Calculations on the elementary step CH_ads → C_ads + H_ads at the Al-terminated Al3Ta(110) surface with harmonic transition-state theory on RPBE//rev-vdW-DF2 yield a base-10 logarithm of the forward reaction rate constant in s⁻¹ at 200 °C of -5.4, a base-10 logarithm of the forward reaction rate constant in s⁻¹ at 300 °C of -2.1, a base-10 logarithm of the forward reaction rate constant in s⁻¹ at 400 °C of 0.2 and a log10(k_rev/s⁻¹) at 300 °C, per site at unit coverages of 8.1.

With harmonic transition-state theory on rev-vdW-DF2, we obtain for the surface reaction MoOF4* + Si* ⟶ MoOF3* + SiF* on the Mo(110) slab (remark: this method missed its lab check on barriers; the saddle is mainly another motion than the bond's breaking) a 200 °C forward rate constant per site at unit coverages, log10(k/s⁻¹) of 8.1, a 300 °C forward rate constant per site at unit coverages, log10(k/s⁻¹) of 8.9, a 400 °C forward rate constant per site at unit coverages, log10(k/s⁻¹) of 9.5 and a log10(k_rev/s⁻¹) at 300 °C, per site at unit coverages of 1.2.

Calculations on the reaction Me-amd* + O* → CH3NC(CH3)NCH2* + OH* on Ir(111) (Me-amd: N,N'-dimethylacetamidinate) with harmonic transition-state theory on r²SCAN+rVV10//rev-vdW-DF2 (remark: the same calculation in rev-vdW-DF2 missed its lab check on barriers) yield a 200 °C forward rate constant per site at unit coverages, log10(k/s⁻¹) of -0.5, a 300 °C forward rate constant per site at unit coverages, log10(k/s⁻¹) of 1.8, a 400 °C forward rate constant per site at unit coverages, log10(k/s⁻¹) of 3.4 and a log10(k_rev/s⁻¹) at 300 °C, per site at unit coverages of 0.3.

With harmonic transition-state theory on r²SCAN+rVV10//rev-vdW-DF2, we obtain for the reaction PhEt* + O* → cyclo[C(CHCH3)CHCHCHCHCH]* + OH* on Ru(0001) (PhEt: ethylbenzene) (remark: the same calculation in rev-vdW-DF2 missed its lab check on barriers; a lower path, on which other bonds change too, may exist) a 200 °C forward rate constant per site at unit coverages, log10(k/s⁻¹) of -2.7, a 300 °C forward rate constant per site at unit coverages, log10(k/s⁻¹) of 0.0, a 400 °C forward rate constant per site at unit coverages, log10(k/s⁻¹) of 1.9 and a log10(k_rev/s⁻¹) at 300 °C, per site at unit coverages of 0.9.

Calculations on the dissociation of adsorbed SiH3Cl into adsorbed SiH2Cl and H on the Si-terminated (111) surface of C54-phase TiSi2 with 8.8 preadsorbed Si atoms per nm² (cell cross-section 1.36 nm^2) with harmonic transition-state theory on RPBE//rev-vdW-DF2 (remark: the reactant is unbound in this method, so this means little) yield a base-10 logarithm of the forward reaction rate constant in s⁻¹ at 200 °C of 0.8, a base-10 logarithm of the forward reaction rate constant in s⁻¹ at 300 °C of 2.7 and a base-10 logarithm of the forward reaction rate constant in s⁻¹ at 400 °C of 4.0.

Calculations on the reaction CH3NHC(a) → CH3NC(a) + H(a) on δ-Ni2Si(100), Ni termination, b < a < c axis convention with harmonic transition-state theory on rev-vdW-DF2 (remark: this method missed its lab check on barriers) yield a base-10 logarithm of the forward reaction rate constant in s⁻¹ at 200 °C of 4.4, a base-10 logarithm of the forward reaction rate constant in s⁻¹ at 300 °C of 6.1, a base-10 logarithm of the forward reaction rate constant in s⁻¹ at 400 °C of 7.3 and a log10(k_rev/s⁻¹) at 300 °C, per site at unit coverages of 1.6.

Calculations on *SiICH3 → *SiCH3 + *I on NbSi2(10-12) (Si-terminated) with harmonic transition-state theory on r²SCAN+rVV10//rev-vdW-DF2 (remark: the same calculation in rev-vdW-DF2 missed its lab check on barriers) yield a base-10 logarithm of the forward reaction rate constant in s⁻¹ at 200 °C of 12.3, a base-10 logarithm of the forward reaction rate constant in s⁻¹ at 300 °C of 12.4, a base-10 logarithm of the forward reaction rate constant in s⁻¹ at 400 °C of 12.4 and a log10(k_rev/s⁻¹) at 300 °C, per site at unit coverages of 3.3.

With harmonic transition-state theory on rev-vdW-DF2, we obtain for the reaction MoF6* + H* → MoF5* + HF* on Si-terminated Mo3Si(110) (remark: this method missed its lab check on barriers) a 200 °C forward rate constant per site at unit coverages, log10(k/s⁻¹) of -2.1, a 300 °C forward rate constant per site at unit coverages, log10(k/s⁻¹) of 0.5, a 400 °C forward rate constant per site at unit coverages, log10(k/s⁻¹) of 2.4 and a log10(k_rev/s⁻¹) at 300 °C, per site at unit coverages of -1.2.

Calculations on the reaction CoCp(CO)2* + O* → Co(cyclo[CCHCHCHCH])(CO)2* + OH* on Co(0001) with harmonic transition-state theory on optB88-vdW//rev-vdW-DF2 (remark: the same calculation in rev-vdW-DF2 missed its lab check on barriers) yield a 200 °C forward rate constant per site at unit coverages, log10(k/s⁻¹) of 0.6, a 300 °C forward rate constant per site at unit coverages, log10(k/s⁻¹) of 2.8, a 400 °C forward rate constant per site at unit coverages, log10(k/s⁻¹) of 4.3 and a log10(k_rev/s⁻¹) at 300 °C, per site at unit coverages of 4.2.

With harmonic transition-state theory on r²SCAN+rVV10//rev-vdW-DF2, we obtain for the reaction RuH(PF3)* → RuH* + PF3* on Ru/Si-terminated CsCl-type RuSi(110) (remark: the same calculation in rev-vdW-DF2 missed its lab check on barriers) a base-10 logarithm of the forward reaction rate constant in s⁻¹ at 200 °C of -0.3, a base-10 logarithm of the forward reaction rate constant in s⁻¹ at 300 °C of 1.9, a base-10 logarithm of the forward reaction rate constant in s⁻¹ at 400 °C of 3.5 and a log10(k_rev/s⁻¹) at 300 °C, per site at unit coverages of 5.2.

Calculations on COH(ads) → CO(ads) + H(ads) on ε-TaN(10-11) (N termination) with harmonic transition-state theory on optB88-vdW//rev-vdW-DF2 (remark: the same calculation in rev-vdW-DF2 missed its lab check on barriers) yield a base-10 logarithm of the forward reaction rate constant in s⁻¹ at 200 °C of 8.4, a base-10 logarithm of the forward reaction rate constant in s⁻¹ at 300 °C of 9.1, a base-10 logarithm of the forward reaction rate constant in s⁻¹ at 400 °C of 9.7 and a log10(k_rev/s⁻¹) at 300 °C, per site at unit coverages of -0.9.

Calculations on conversion of surface-bound cyclo[CCH2CH2CHCHCHCH2CH] to cyclo[CCCH2CH2CHCHCHCH2] by O adatoms, with OH* as co-product, on Rh(211) with harmonic transition-state theory on optB88-vdW//rev-vdW-DF2 (remark: the same calculation in rev-vdW-DF2 missed its lab check on barriers) yield a 200 °C forward rate constant per site at unit coverages, log10(k/s⁻¹) of 4.0, a 300 °C forward rate constant per site at unit coverages, log10(k/s⁻¹) of 5.6, a 400 °C forward rate constant per site at unit coverages, log10(k/s⁻¹) of 6.7 and a log10(k_rev/s⁻¹) at 300 °C, per site at unit coverages of -0.3.

Calculations on Mo(HI)NI2* → MoNI2* + HI* on the Mo/N-terminated β-Mo2N(001) surface with harmonic transition-state theory on rev-vdW-DF2 (remark: this method missed its lab check on barriers; a lower path, on which other bonds change too, may exist; only an estimate, as no saddle converged) yield a base-10 logarithm of the forward reaction rate constant in s⁻¹ at 200 °C of 4.9, a base-10 logarithm of the forward reaction rate constant in s⁻¹ at 300 °C of 6.3, a base-10 logarithm of the forward reaction rate constant in s⁻¹ at 400 °C of 7.2 and a log10(k_rev/s⁻¹) at 300 °C, per site at unit coverages of 3.3.

With harmonic transition-state theory on rev-vdW-DF2, we obtain for the reaction HCO* → CO* + H* on Ni/Si-terminated NiSi(010) (axes b < a < c) (remark: this method missed its lab check on barriers) a base-10 logarithm of the forward reaction rate constant in s⁻¹ at 200 °C of 2.1, a base-10 logarithm of the forward reaction rate constant in s⁻¹ at 300 °C of 4.1, a base-10 logarithm of the forward reaction rate constant in s⁻¹ at 400 °C of 5.5 and a log10(k_rev/s⁻¹) at 300 °C, per site at unit coverages of 4.9.

With harmonic transition-state theory on rev-vdW-DF2, we obtain for CHCCHCCH(a) → CHCCHCC(a) + H(a) on CoAl(110)-Al/Co (remark: this method missed its lab check on barriers) a base-10 logarithm of the forward reaction rate constant in s⁻¹ at 200 °C of 5.5, a base-10 logarithm of the forward reaction rate constant in s⁻¹ at 300 °C of 6.9, a base-10 logarithm of the forward reaction rate constant in s⁻¹ at 400 °C of 7.9 and a log10(k_rev/s⁻¹) at 300 °C, per site at unit coverages of 5.3.

Calculations on the reaction Hf(NH3)Cl2* → Hf(NH2)Cl2* + H* on Hf/N-terminated HfN(100) with harmonic transition-state theory on optB88-vdW//rev-vdW-DF2 (remark: the same calculation in rev-vdW-DF2 missed its lab check on barriers; the program warned about an electronic state; the barrier may be too low, as DFT didn't follow the whole path) yield a base-10 logarithm of the forward reaction rate constant in s⁻¹ at 200 °C of 6.9, a base-10 logarithm of the forward reaction rate constant in s⁻¹ at 300 °C of 7.8, a base-10 logarithm of the forward reaction rate constant in s⁻¹ at 400 °C of 8.4 and a log10(k_rev/s⁻¹) at 300 °C, per site at unit coverages of -1.7.

Calculations on H atom transfer from adsorbed CHNH2 to the Si-terminated (112) surface of tetragonal WSi2, leaving CNH2* with harmonic transition-state theory on r²SCAN+rVV10//rev-vdW-DF2 (remark: the same calculation in rev-vdW-DF2 missed its lab check on barriers; the surface itself rearranges) yield a base-10 logarithm of the forward reaction rate constant in s⁻¹ at 200 °C of 3.3, a base-10 logarithm of the forward reaction rate constant in s⁻¹ at 300 °C of 5.1 and a base-10 logarithm of the forward reaction rate constant in s⁻¹ at 400 °C of 6.3.

Calculations on Ti(NH)Br3* dissociation into TiBr3* and NH* on the N/Ti-terminated TiN(100) surface with harmonic transition-state theory on rev-vdW-DF2 (remark: this method missed its lab check on barriers) yield a base-10 logarithm of the forward reaction rate constant in s⁻¹ at 200 °C of -14.0, a base-10 logarithm of the forward reaction rate constant in s⁻¹ at 300 °C of -9.2, a base-10 logarithm of the forward reaction rate constant in s⁻¹ at 400 °C of -5.8 and a log10(k_rev/s⁻¹) at 300 °C, per site at unit coverages of 7.2.

Calculations on the reaction Ni(CH2CHCH2)(Cp)* → Ni(cyclo[CCHCHCHCH])(CH2CHCH2)* + H* on Al/Ni-terminated NiAl(110) precovered with 0.6 Ni(Cp) per nm² (1.64 nm² cell) with harmonic transition-state theory on RPBE//rev-vdW-DF2 (remark: DFT didn't follow the whole path; the reactant is unbound in this method, so this means little) yield a base-10 logarithm of the forward reaction rate constant in s⁻¹ at 200 °C of -0.5, a base-10 logarithm of the forward reaction rate constant in s⁻¹ at 300 °C of 1.7 and a base-10 logarithm of the forward reaction rate constant in s⁻¹ at 400 °C of 3.3.

Calculations on the step in which adsorbed AlH(CH3)2 and adsorbed RuF5 react to give adsorbed AlH(CH3)2F and adsorbed RuF4 on Al-terminated RuAl(100) with harmonic transition-state theory on optB88-vdW//rev-vdW-DF2 (remark: the same calculation in rev-vdW-DF2 missed its lab check on barriers) yield a 200 °C forward rate constant per site at unit coverages, log10(k/s⁻¹) of 8.1, a 300 °C forward rate constant per site at unit coverages, log10(k/s⁻¹) of 9.1, a 400 °C forward rate constant per site at unit coverages, log10(k/s⁻¹) of 9.7 and a log10(k_rev/s⁻¹) at 300 °C, per site at unit coverages of -9.6.